1. copper(II) hexafluoroantimonate in P-1, No. 2: r²SCAN+U+rVV10 absolute value of the nuclear quadrupole coupling constant of antimony 73.1 MHz, highest nuclear quadrupole resonance frequency of antimony 21.7 MHz
2. LiLaEuS3 in C2/m: r2SCAN meta-GGA absolute value of the nuclear quadrupole coupling constant of lanthanum 3.83 MHz, highest nuclear quadrupole resonance frequency of lanthanum 0.776 MHz, electric field gradient (EFG) V_zz at europium nuclei -6.36 ×10²¹ V/m², electric field gradient asymmetry η at the europium nucleus 0.77, absolute value of the nuclear quadrupole coupling constant of europium 139 MHz, highest nuclear quadrupole resonance frequency of europium 38.2 MHz
3. EuGe2MgNi2 in P-3m1, No. 164: r2SCAN meta-GGA absolute value of the nuclear quadrupole coupling constant of magnesium 7.46 MHz, highest nuclear quadrupole resonance frequency of magnesium 2.24 MHz, electric field gradient (EFG) V_zz at nickel nuclei 1.74 ×10²¹ V/m², electric field gradient asymmetry η at the nickel nucleus 0.05, absolute value of the nuclear quadrupole coupling constant of nickel 6.83 MHz, highest nuclear quadrupole resonance frequency of nickel 3.42 MHz
4. Sr4BiSbO in I4mm: r²SCAN+rVV10 absolute value of the nuclear quadrupole coupling constant of antimony 38.3 MHz, highest nuclear quadrupole resonance frequency of antimony 11.5 MHz, electric field gradient (EFG) V_zz at oxygen nuclei 3.27 ×10²¹ V/m², electric field gradient asymmetry η at the oxygen nucleus 0.00, absolute value of the nuclear quadrupole coupling constant of oxygen 2.02 MHz, highest nuclear quadrupole resonance frequency of oxygen 0.607 MHz
5. Ta2NbRh3 in Pmma: r2SCAN meta-GGA absolute value of the nuclear quadrupole coupling constant of niobium 16.5 MHz, highest nuclear quadrupole resonance frequency of niobium 2.71 MHz
6. Ba2GePd6Zn in C2/m, No. 12: r2SCAN meta-GGA absolute value of the nuclear quadrupole coupling constant of zinc 31.3 MHz, highest nuclear quadrupole resonance frequency of zinc 9.28 MHz, electric field gradient (EFG) V_zz at germanium nuclei -13.0 ×10²¹ V/m², electric field gradient asymmetry η at the germanium nucleus 0.07, absolute value of the nuclear quadrupole coupling constant of germanium 61.7 MHz, highest nuclear quadrupole resonance frequency of germanium 10.3 MHz
7. Cs2CrCl4F2 in C2/m: r²SCAN+U+rVV10 absolute value of the nuclear quadrupole coupling constant of chromium 31.8 MHz, highest nuclear quadrupole resonance frequency of chromium 16.7 MHz, electric field gradient (EFG) V_zz at chlorine nuclei 14.7 ×10²¹ V/m², electric field gradient asymmetry η at the chlorine nucleus 0.10, absolute value of the nuclear quadrupole coupling constant of chlorine 29.1 MHz, highest nuclear quadrupole resonance frequency of chlorine 14.6 MHz
8. Ca2HfO6Zr in P21/c, No. 14: r2SCAN meta-GGA absolute value of the nuclear quadrupole coupling constant of hafnium 455 MHz, highest nuclear quadrupole resonance frequency of hafnium 94.6 MHz, electric field gradient (EFG) V_zz at zirconium nuclei 2.38 ×10²¹ V/m², electric field gradient asymmetry η at the zirconium nucleus 0.48, absolute value of the nuclear quadrupole coupling constant of zirconium 10.1 MHz, highest nuclear quadrupole resonance frequency of zirconium 2.92 MHz
9. LiRbTe3Zr in P21/m, No. 11: r²SCAN+rVV10 absolute value of the nuclear quadrupole coupling constant of lithium 0.017 MHz, highest nuclear quadrupole resonance frequency of lithium 0.009 MHz, electric field gradient (EFG) V_zz at zirconium nuclei -3.47 ×10²¹ V/m², electric field gradient asymmetry η at the zirconium nucleus 0.08, absolute value of the nuclear quadrupole coupling constant of zirconium 14.8 MHz, highest nuclear quadrupole resonance frequency of zirconium 4.42 MHz
10. vanadium(II) bromide in P-3m1, No. 164: r²SCAN+U+rVV10 absolute value of the nuclear quadrupole coupling constant of bromine 21.9 MHz, highest nuclear quadrupole resonance frequency of bromine 11.1 MHz
11. LaNi4Zn2 in I4/mmm, No. 139: r2SCAN meta-GGA absolute value of the nuclear quadrupole coupling constant of nickel 15.7 MHz, highest nuclear quadrupole resonance frequency of nickel 7.90 MHz, electric field gradient (EFG) V_zz at zinc nuclei -0.17 ×10²¹ V/m², electric field gradient asymmetry η at the zinc nucleus 0.00, absolute value of the nuclear quadrupole coupling constant of zinc 0.504 MHz, highest nuclear quadrupole resonance frequency of zinc 0.151 MHz
12. C12H21F2NO3S in P21, No. 4: r²SCAN+rVV10 absolute value of the nuclear quadrupole coupling constant of sulfur 34.0 MHz, highest nuclear quadrupole resonance frequency of sulfur 17.6 MHz
13. Hf2V3Mo in R-3m: r2SCAN meta-GGA absolute value of the nuclear quadrupole coupling constant of vanadium 2.88 MHz, highest nuclear quadrupole resonance frequency of vanadium 0.615 MHz, electric field gradient (EFG) V_zz at molybdenum nuclei 16.6 ×10²¹ V/m², electric field gradient asymmetry η at the molybdenum nucleus 0.01, absolute value of the nuclear quadrupole coupling constant of molybdenum 8.82 MHz, highest nuclear quadrupole resonance frequency of molybdenum 2.65 MHz
14. AlIr2La2 in Cmce, No. 64: r2SCAN meta-GGA absolute value of the nuclear quadrupole coupling constant of aluminum 14.9 MHz, highest nuclear quadrupole resonance frequency of aluminum 4.27 MHz
15. CsHgSbTe3 in Cmc21, No. 36: r²SCAN+rVV10 absolute value of the nuclear quadrupole coupling constant of antimony 36.0 MHz, highest nuclear quadrupole resonance frequency of antimony 10.6 MHz
16. Y2GaS in Cmcm: r2SCAN meta-GGA absolute value of the nuclear quadrupole coupling constant of sulfur 5.09 MHz, highest nuclear quadrupole resonance frequency of sulfur 2.56 MHz